First-principles data

Compound	Space group	Case	Theory	Remark	Result
NbPt	P4/mmm	-	r2SCAN meta-GGA	-	electronic DOS in a window of about ±0.2 eV centered on the Fermi energy 0.555 states/eV per atom; average Fermi velocity 6.451 10⁵ m/s; orientationally averaged unscreened plasma frequency 6.663 eV; intraband plasma frequency ω_p (E ∥ ab) 6.833 eV; Drude plasma frequency for light polarized along c 6.309 eV; direction-averaged resistivity scaling figure of merit (ρ_0λ) 8.458 10⁻¹⁶ Ω m²
HfPbGe2O8	C2/m	-	AM05	-	m_h* (harmonic average over directions) 1.671 mₑ
Hf2MoC3	P-3m1	-	HSE06 hybrid DFT	-	computed E_gap 0.00 eV
inverse perovskite Sc3InN	-	-3.6% uniaxial strain along [110], other dimensions held	DFT (PBEsol)	-	computed E_gap 0.00 eV
PtSeTe	P-3m1	-2.25% uniaxial strain along [1-100], other dimensions held	BEEF-vdW	-	electronic DOS in a window of about ±0.2 eV centered on the Fermi energy 0.406 states/eV per atom; E_strain 5.247 meV per atom; axial stress under uniaxial loading (tensile positive) -3.122 GPa
Rb4AuBr3	Cmmm	-	DFT (PBEsol)	-	Debye temperature from elastic constants 122.8 K; m_h* (harmonic average over directions) 3.682 mₑ
Sc2GaAlN4	P4/mmm	at 3 GPa	DFT (PBEsol)	without LO-TO splitting	highest-frequency Γ mode without LO–TO splitting 734 1/cm
Ga2Sc3N5	R3m	-	DFT (PBEsol)	without LO-TO splitting	highest-frequency Γ mode without LO–TO splitting 702 1/cm